Simulation summary

According to DFT (PBE), CaCdIn10 [P6/mmm] has a unit cell dimension a of 6.116 Å, a length of lattice vector c of 11.13 Å, a density of 5.990 g/cm^3 and an average nearest-neighbor distance ⟨d$_{NN}$⟩ of 3.216 Å.
According to DFT (PBEsol), PtNi [R$\bar{3}$m, No. 166] has a unit cell dimension a of 2.681 Å, a length of lattice vector c of 12.56 Å, a density of 16.17 g/cm^3 and an average nearest-neighbor distance ⟨d$_{NN}$⟩ of 2.604 Å.
At the DFT (PBEsol) level, beta-Ga2O3 [C2/m] (+2.4% biaxial strain in the (001) plane) shows a unit cell dimension a of 12.57 Å, a b-axis length of 3.123 Å, a length of lattice vector c of 5.741 Å, a density of 5.697 g/cm^3, an average nearest-neighbor distance ⟨d$_{NN}$⟩ of 1.879 Å and a smallest first-neighbour distance of oxygen of 1.843 Å. Measurements on Ga2O3 (C2/m) find a = 4.982, c = 13.433 Å (298 K, on the paper's own axes). Measurements on unstrained Ga2O3 (β, C2/m) find a density of 5.88 g/cm³ (X-ray density).
At the DFT (PBE) level, cubic TiPbO$_3$ [Pm$\bar{3}$m, No. 221] (under an applied pressure of 4 GPa) shows a unit cell dimension a of 3.938 Å, a density of 8.241 g/cm^3, an average nearest-neighbor distance ⟨d$_{NN}$⟩ of 2.132 Å, a smallest first-neighbour distance of oxygen of 1.969 Å, a maximum first-shell O–neighbour separation r$_{max}$ of 1.969 Å and a (V − V$_0$)/V$_0$ of -2.193 %. Measurements on TiPbO3 (cubic perovskite, Pm-3m) at ambient pressure find a = 3.964 Å (cubic phase). Measurements on TiPbO3 (tetragonal, P4mm) at ambient pressure find a density of 7.94 g/cm³ (calculated from crystal structure).
At the DFT (PBE) level, Sn$_2$Ge$_2$SeTe$_3$ [Cm, No. 8] (uniaxial [001] strain of -2%) shows a unit cell dimension a of 14.51 Å, a b-axis length of 4.318 Å, a length of lattice vector c of 7.604 Å, a density of 6.002 g/cm^3, an average nearest-neighbor distance ⟨d$_{NN}$⟩ of 2.883 Å and a smallest first-neighbour distance of germanium of 2.871 Å.
According to r2SCAN meta-GGA, CdZn5STe5 [P3m1] has a unit cell dimension a of 4.283 Å, a length of lattice vector c of 21.21 Å, a density of 5.467 g/cm^3 and an average nearest-neighbor distance ⟨d$_{NN}$⟩ of 2.589 Å.
According to DFT (PBE), TmNaO$_2$ [I4$_1$/amd, No. 141] (ε$_{biax}$ = -3% in the (001) plane) has a unit cell dimension a of 4.448 Å, a length of lattice vector c of 10.69 Å, a density of 7.031 g/cm^3, an average nearest-neighbor distance ⟨d$_{NN}$⟩ of 2.253 Å, a smallest first-neighbour distance of thulium of 2.253 Å and a maximum first-shell Tm–neighbour separation r$_{max}$ of 2.313 Å.
At the PBE+D3(BJ) level, In$_6$Se$_5$S [Cm, No. 8] shows a unit cell dimension a of 16.70 Å, a b-axis length of 4.013 Å, a length of lattice vector c of 12.42 Å, a density of 5.362 g/cm^3, an average nearest-neighbor distance ⟨d$_{NN}$⟩ of 2.629 Å and an angle between the a and c axes of the conventional cell of 123.8 degrees.